r2SCAN+rVV10 predicts that the reaction Al* + 3 F* + 2 SiI4(g) → AlFI2(g) + 2 SiFI3(g) at the added Al atom (originally bonded to 5 F) on (011̄2) face of α-AlF₃ after addition of one AlF₃ formula unit (1.92 nm² slab cell) (remark: this method missed its lab check on which materials etch) has an overall energy of reaction per atom etched of 3.01 eV.